First-principles data

crystal & space group & system & functional & remark & net unpaired spin on all hafnium atoms combined [electrons] & net unpaired spin on all nickel atoms combined [electrons] & net unpaired spin on all oxygen atoms combined [electrons] \\
\hline
monoclinic HfO2 & P21/c & Ni on Hf's site, charge +1, spin 1/2, about C1 symmetry & PBEsol on HSE06 geometries & a lower, rearranged state exists; the ground state is unsure & -0.03 & 0.01 & 1.02 \\